Computed values

We ran ωB97M-V//ωB97X-D3(BJ) on gaseous Ru(PF3)2 (name: bis(trifluorophosphine)ruthenium) (remark: not checked against measurements; a ground state's spin is unsure) and found that its vertical ionization energy is 7.70 eV, its adiabatic ionization energy is 7.13 eV, its vertical electron affinity is 1.37 eV and its adiabatic electron affinity is 1.90 eV.

We ran r2SCAN-D4//ωB97X-D3(BJ) on gaseous PdOBr (name: bromooxopalladium) (remark: not checked against measurements) and found that its vertical ionization energy is 10.10 eV, its vertical electron affinity is 3.11 eV, its adiabatic electron affinity is 3.18 eV and its anion vertical detachment energy is 3.23 eV.

We ran B2GP-PLYP-D3(BJ)//ωB97X-D3(BJ) on gaseous FeF(CO)2 (name: dicarbonylfluoroiron) (remark: not checked against measurements; a ground state's spin is unsure; spin-contaminated) and found that its vertical ionization energy is 7.92 eV, its adiabatic ionization energy is 7.34 eV, its vertical electron affinity is 1.31 eV and its adiabatic electron affinity is 1.76 eV.

When gaseous Ge(SiH3)3 (name: tris(silyl)germanium) is calculated with r2SCAN-D4//ωB97X-D3(BJ) (remark: not checked against measurements), the vertical ionization energy is 7.76 eV, the adiabatic ionization energy is 7.22 eV, the vertical electron affinity is 1.59 eV, the adiabatic electron affinity is 2.49 eV and the anion vertical detachment energy is 3.36 eV.

When gaseous TiOCl (name: chlorooxotitanium) is calculated with PBE0-D3(BJ)//ωB97X-D3(BJ) (remark: not checked against measurements), the vertical ionization energy is 8.69 eV, the adiabatic ionization energy is 8.06 eV, the vertical electron affinity is 1.46 eV, the adiabatic electron affinity is 1.56 eV and the anion vertical detachment energy is 1.65 eV.

We ran PBE0-D3(BJ)//ωB97X-D3(BJ) on gaseous Si(OMe)2(OiPr) (name: isopropoxodimethoxosilicon) (remark: not checked against measurements) and found that its vertical ionization energy is 7.53 eV, its adiabatic ionization energy is 5.99 eV, its vertical electron affinity is 0.43 eV, its adiabatic electron affinity is 1.33 eV and its anion vertical detachment energy is 2.19 eV.

When gaseous dmae (name: 2-dimethylaminoethoxyl radical) is calculated with r2SCAN-D4//ωB97X-D3(BJ) (remark: not checked against measurements), the vertical ionization energy is 8.02 eV, the adiabatic ionization energy (the cation is rearranged) is 5.23 eV, the vertical electron affinity is 1.24 eV and the anion vertical detachment energy is 1.85 eV.

We ran PBE0-D3(BJ)//ωB97X-D3(BJ) on gaseous Te(SH)2 (name: bis(sulfanyl)tellurium) (remark: not checked against measurements) and found that its vertical ionization energy is 8.74 eV, its adiabatic ionization energy is 8.23 eV, its adiabatic electron affinity is 1.46 eV and its anion vertical detachment energy is 2.63 eV.